Simulation summary

Task: estimate the HISS result for interstitial H near the interface of Al2O3 on Ge(001) (3.9 Å into the Ge from interface 1, the upper (001) face of Ge against Al2O3, bonded to 2 Ge at charge +1, bonded to 1 Ge at charge -1) (remark: one site in one model; a metastable level in HSE06; the same calculation in HSE06 missed its lab check).
Answer: +1/0 CTL with respect to the VBM of Ge 0.60 eV and 0/-1 CTL with respect to the VBM of Ge 0.59 eV

Q: What does TASK give for antimony replacing a dangling-bond germanium atom back-bonded to three germanium atoms close to the Ge(001)–GeO2 interface (1.4 Å into the Ge from interface 2) (remark: one site in one model; an unsure charge correction; the same calculation in HSE06 missed its lab check)?
A: The 0/-2 CTL with respect to the VBM of Ge is 0.72 eV.